Computed values

When NaAg2VS3Se (space group Cm) is calculated with PBEsol, the Na-site bond length averaged over the 4 nearest neighbours is 2.799 Å.